DFT results

We ran SevenNet-0 (machine-learned potential) on In2Ga3AlP6 in P3m1 and found that its ΔE_f is -0.37 eV atom⁻¹.
When YTaCu2Si4 in P4mm is calculated with MACE-MPA-0 (machine-learned potential), the ΔE_f is -0.35 eV atom⁻¹.
When Sc4AlN5 in Immm is calculated with r2SCAN+rVV10, the ΔE_f is -2.05 eV atom⁻¹.
We ran SevenNet-l3i5 (machine-learned potential) on Cd2Mg2S3Se in Cm and found that its ΔE_f is -0.99 eV atom⁻¹.
We ran PBE on tetragonal Ni5Hg2GaC2 in P4/mbm and found that its ΔE_f is 0.35 eV atom⁻¹.
When Ti6AlBSb in P-6 is calculated with r²SCAN (remark: doubtful: it includes the strain energy of another functional's geometry), the ΔE_f is -0.50 eV atom⁻¹.
When tetragonal SnSrTi2O6 in P4mm is calculated with SevenNet-l3i5 (machine-learned potential), the ΔE_f is -2.68 eV atom⁻¹.
When monoclinic TaW in P2/m is calculated with PET-OMAD-S (machine-learned potential), the ΔE_f is -0.03 eV atom⁻¹.